First-principles data

## Cs2KNiF6 (Fm-3m, cubic)
LDA+U results
magnetization M: 0.10 μB/atom

## Ga2S3 (Cm, monoclinic), +1.6% axial strain along [001] at fixed cross-section
DFT-r2SCAN results
average distance from each atom to its closest neighbor: 2.241 Å
shortest Ga–neighbor distance in the first coordination shell: 2.186 Å
d_max from Ga to its first coordination shell: 2.380 Å